Calculated properties

DFT (r2SCAN) gives tetragonal Cu6Zn6Al (I4/mmm) a magnetic moment per atom of 0.0 Bohr magnetons per atom.